DFT results

compound  symmetry  case  method  result
BeHgZn3Se5  C2, No. 5  C2 ordering, 50% unlike pairs  PET-OMat-S (machine-learned potential)  cell volume per atom 24 Å3/atom
BaAgAl2  R-3m, No. 166  -  PET-OMat-S (machine-learned potential)  heat of formation -0.2 eV atom⁻¹
RbPH  P1, No. 1  -  SCAN  cell volume per atom 28 Å3/atom
WHfS2Se2  P3m1, No. 156  -  LAK  density of states within about 0.2 eV of the Fermi energy 0.262 states/eV per atom